Calculated properties

crystal	space group	case	functional	remark	result
the gas-phase ion-pair formation e⁻ + MoFCl → MoCl⁺ + F⁻ + e⁻	-	-	r2SCAN-D4//ωB97X-D3(BJ)	not checked against measurements	thermochemical threshold Eth(0 K) 10.15 eV
isolated neutral Mg–Pb atom pair	-	lowest-energy electronic solution found	scalar-relativistic r2SCAN	-	excitation energy from the lowest to the next electron configuration found at 0.8 Å 0.56 eV; excitation energy from the lowest to the next electron configuration found at 0.9 Å 0.07 eV; excitation energy from the lowest to the next electron configuration found at 1 Å 0.59 eV; excitation energy from the lowest to the next electron configuration found at 1.1 Å 0.30 eV; excitation energy from the lowest to the next electron configuration found at 1.2 Å 0.06 eV; excitation energy from the lowest to the next electron configuration found at 1.3 Å 0.12 eV
Ir	Fm-3m	free-standing 1.16 nm thick (100) film, 6 atomic layers, with 6.7 O atoms/nm² adsorbed in an ordered layer on the top face, 300 K, current along [001]	RPBE on rescaled r2SCAN geometries	not checked against measurements	G_ball/W (ΔEF = -0.2 eV) 19.8 G₀/nm; G_ball/W (ΔEF = -0.1 eV) 19.4 G₀/nm; G_ball/W (ΔEF = +0.1 eV) 20.3 G₀/nm; G_ball/W (ΔEF = +0.2 eV) 20.2 G₀/nm
aqueous-phase ligand substitution [Sn(H2O)5]²⁺ + C2H2N3⁻ → [Sn(C2H3N3)(OH)(H2O)2]⁺ + 2 H2O	-	ligand, in any protonation state: 1,2,4-triazole	PBE0-D3(BJ)/SMD//B3LYP-D4 with 12 explicit outer waters	the same calculation in ωB97M-V/SMD missed its lab check; the method's mean absolute error on like measurements is 2.2 log units	log K for binding at 25 °C 8.0
C40 TaSi2	P6222	r2SCAN structure	PBEsol + Boltzmann transport with a constant relaxation time	the same calculation in r2SCAN missed its lab check on Hall coefficients for a constant mean free path; the mean Hall coefficient's sign depends on the scattering that is assumed	ordinary Hall coefficient R0 at 295 K in a weak field parallel to a (negative for electron-like carriers) -1.83 ×10⁻¹⁰ m³/C; ordinary Hall resistivity per unit field ρH/B at 295 K for weak B along c (negative for electron-like conduction) 3.77 ×10⁻¹⁰ m³/C; ordinary Hall effect (OHE) coefficient averaged over orientations at 295 K (weak field, negative for electrons) 0.040 ×10⁻¹⁰ m³/C
amorphous InGaZnO4 of low density (4.75 g/cm³)	-	In atom (bonded to 5 O at 2.10 to 2.21 Å), defect-free, quenched sample 4	r²SCAN	such values missed their lab check, which had only other elements; a learned potential made the glass	¹¹⁵In quadrupolar coupling constant C_Q -175 MHz; EFG asymmetry parameter η 0.48
4H-silicon carbide	-	Ga_C defect, 4H structure, defect on C_h with net charge +2 and 3 unpaired electrons, carrier scattering not included, 1e20 defects per cm³, mean over crystal directions	HSE06 (partly with r2SCAN force constants) + T-matrix and Boltzmann transport	the same calculation in r2SCAN missed its lab check on dopants that give free carriers; the defect's scattering is probably a little low; leaves out scattering by the defect's spin or reorientation; from a small supercell, whose images affect the defect strongly	κL reduction at 300 K 64 %; thermal resistivity increment ΔW (300 K) 3.7 m K/kW
amorphous Al2O3 with 7.2 OH/nm²	-	MoCl5 adsorbed on a full inhibitor layer of phenol (bound by phenol + OH* → C6H5O* + H2O; 3.6 per nm²), less one molecule per cell,, 1.11 nm² periodic slab model	optB88-vdW//r2SCAN+rVV10	not checked against measurements; one patch of a glass that a learned potential made; the slab has a lower form	molecular ΔE_ads (negative for binding) -1.42 eV
gas-phase reaction CH3C(CH2)NH2 → CH3CCH + NH3	-	-	PBE0-D3(BJ)	not checked against measurements	reaction enthalpy ΔrH at T = 298 K 153.5 kJ/mol; ΔrS(298 K, 1 bar) 142 J/(mol K)
the gas-phase dissociative ionization e⁻ + BMe(NMe2)2 → B(NMe2)2⁺ + CH3 + 2 e⁻	-	-	r2SCAN-D4//ωB97X-D3(BJ)	not checked against measurements	thermochemical threshold Eth(0 K) 9.00 eV
α-cristobalite SiO2(101) with 4.9 single silanols per nm²	-	reaction O-MoCl3(OH)* + H2O → O-MoCl2(OH)2* + HCl (co-reactant's ligand exchange; following O-H* + MoCl5 → O-MoCl4* + HCl and then O-MoCl4* + H2O → O-MoCl3(OH)* + HCl; the grafted Mo is bonded to one O of the surface), 1.63 nm² cell	r2SCAN+rVV10	this method missed its lab check on barriers	activation energy from the adsorbed state 0.89 eV; ETS relative to separated reactants -0.21 eV; reverse barrier from the adsorbed products 0.13 eV; energetic span of the reaction path, desorption included (largest rise from any state to a later one) 1.32 eV
gas-phase dissociation WOCl4(SMe2) → WOCl4 + Me2S	-	-	PBE0-D3(BJ)//ωB97X-D3(BJ)	not checked against measurements	0 K bond dissociation energy 0.75 eV
polar orthorhombic (Pca21) Hf0.5Zr0.5O2 with Ca on 3.12% of the cation sites and compensating vacancies on 1.56% of the O sites	-	on a (111) polar-phase template at +2% epitaxial strain, in its own energetically favored orientation, one Zr16Hf15CaO63 quasirandom configuration	HSE06 on r2SCAN+rVV10 geometries	not checked against measurements	ΔE relative to the polar Pca2_1 film 0.0 meV per formula unit
the gas-phase dissociative ionization e⁻ + POF3 → PF3 + O⁺ + 2 e⁻	-	-	r2SCAN-D4//ωB97X-D3(BJ)	not checked against measurements	thermochemical threshold Eth(0 K) 19.37 eV
Ti(OMe)4 adsorbed on hydroxylated anatase TiO2(001), with 4.7 terminal OH per nm²	-	adsorbed without dissociation, 0.78/nm²	ωB97M-V//r2SCAN+rVV10	not checked against measurements; the real surface's reconstruction is left out; counts from the monomer, though the vapour can be largely dimers	energy of adsorption, negative when adsorption is favorable -2.37 eV
aluminum nitride	-	N_i–N_i pair, defect charge of +2	r²SCAN	such values missed their lab check, which had only other elements	Al 2p EB(defective) − EB(pristine) in the initial-state picture for an atom 2.0 Å from the defect centre 1.42 eV; Al 2p EB(defective) − EB(pristine) in the initial-state picture for an atom 2.3 Å from the defect centre 1.25 eV; initial-state chemical shift of the Al 2p binding energy with respect to the defect-free host, averaged over 2 atoms located 2.7 Å from the center of the defect 1.12 eV; initial-state chemical shift of the Al 2p binding energy with respect to the defect-free host, averaged over 2 atoms located 3.1 Å from the center of the defect 1.04 eV; Al 2p EB(defective) − EB(pristine) in the initial-state picture for an atom 3.4 Å from the defect centre 1.22 eV